Calculated properties

Formula & Space group & Case & Functional & Remark & Result \\
\hline
alpha-quartz SiO$_2$ & P3$_2$21, #154 & F-Al pair (F$_\text{i}$–Al$_\text{Si}$), charge -1, spin 1/2, about C1 symmetry, nucleus: F with 1 Si at 1.75 Å and 1 O at 1.99 Å, part of the defect, 1.99 Å from the atom with the most spin & r2SCAN on HSE06 geometries & - & atomic spin population (Voronoi partitioning) 0.254 electrons \\
bare TiN(100) surface & - & O atom (bonded to C, and to Ti of the surface) of intact adsorbed CF3COOH, surface coverage 0.86 nm⁻² & RPBE ΔSCF on r2SCAN+rVV10 geometries & its lab check passed, but had no case like this; at best metastable, as a reacted form is lower & O 1s core-level binding energy (CLBE, Fermi-level reference, aligned to one measured peak) 531.55 eV \\
step RhCl(CO)$_2$* + B* → Rh(CO)$_2$* + BCl* on Rh(111) with a preadsorbed B coverage of 23.8 nm⁻² & - & A = 1.01 nm² & harmonic transition-state theory on RPBE//rev-vdW-DF2 & the surface itself rearranges; an adsorbed state may be short-lived; it may split as it lands; the layer has a lower arrangement that the search missed; the barrier may be too high, as the path starts above the reactants' lowest state; the layer rearranges into a lower form than its reference; may be too fast, as any rise to the separated fragments isn't counted & log10(k$_f$/s⁻¹) at 200 °C, per site at unit coverages -10.7; log10(k$_f$/s⁻¹) at 300 °C, per site at unit coverages -6.6; log10(k$_f$/s⁻¹) at 400 °C, per site at unit coverages -3.7 \\
gaseous ZrF4⁻ & - & doublet, anion of: zirconium tetrafluoride & ωB97X-D3(BJ) & - & distance from central Zr to ligand F 1.987 Å; minimum F-Zr-F angle 95 deg; maximum F-Zr-F angle 145 deg \\
CsCl-type AuLu & - & r2SCAN-optimized geometry & LAK & - & mean Fermi velocity v$_F$ 9.00 ×10⁵ m/s \\
clean Si(001)-(2×1) surface & - & reaction AsH2C(CH3)3(g) → AsHC(CH3)3* + H* (dissociative adsorption) at facing atoms of two dimer rows (bare Si and bare Si), simulation cell of area 2.36 nm² & r2SCAN+rVV10 & a state with two lone dangling bonds may have a lower, spin-polarized form & zero-point correction to the reaction energy (from the separated reactants to the product) 0.03 eV \\
reaction HiPr-amd* → iPr-amd* + H* on Al/Ni-terminated NiAl(110) & - & HiPr-amd: N,N'-diisopropylacetamidine, iPr-amd: N,N'-diisopropylacetamidinate & rev-vdW-DF2 & - & N–H distance in the transition state, breaking bond 1.40 Å; ν$_{imag}$ of the transition state (magnitude, slab frozen) 888 cm-1; transition-state net Bader charge of the adsorbate -0.66 e; zero-point energy correction to the forward activation energy -0.20 eV \\
fluorinated hexagonal La2O3(0001), with 15.0 F per nm² & - & surface F atom (bonded to 4 La; 2.3 Å below the surface's top heavy atom; one of 4 alike) & r2SCAN ΔSCF on r2SCAN+rVV10 geometries & its lab check passed, but had no case like this; one of several forms of this termination; the surface is metastable, as it has a lower form; a little less sure, as it converged slowly & binding energy E$_b$ of the fluorine 1s level with respect to the vacuum level on a scale anchored to one measured peak 690.48 eV \\
Si0.5Ge0.5(100)-(2×1), with one H on each dimer atom & - & etch step (*Ge)Si(OH)3 + H2O(g) → *GeH + Si(OH)4(g) (H2O breaking the last Si-Ge back bond; once the site has reacted with 2 H2O), at the Si that starts bonded to O at 1.63, O at 1.64, O at 1.64 and Ge at 2.39 Å, whose 2.39 Å bond breaks, 1.22 nm² cell & r2SCAN+rVV10 & may include the relief of strain in an etched pit; one random arrangement of the alloy & ΔE$_{ZPE}$ (separated reactants → separated products) -0.01 eV \\
tetragonal Al$_3$Ru$_2$ & I4/mmm, #139 & neutral Al vacancy defect (Vac$_\text{Al}$), energetically preferred site on the Al sublattice, atom removed to a reservoir of elemental aluminum & r2SCAN & not checked against measurements & formation enthalpy 3.29 eV \\
decomposition of surface-bound C$_2$H$_5$ to surface-bound C$_2$H$_4$ and hydrogen adatom on W(110) & - & - & optB88-vdW//rev-vdW-DF2 & not checked against measurements & energy of reaction with all species adsorbed separately -0.59 eV \\
gaseous Ni(OMe)2 & - & name: dimethoxonickel & CCSD(T)//ωB97X-D3(BJ) & not checked against measurements & vertical IE 9.48 eV; E(neutral) − E(anion) with both at the neutral equilibrium geometry 1.28 eV; adiabatic electron affinity (AEA) 1.60 eV; negative-ion vertical detachment energy 2.00 eV \\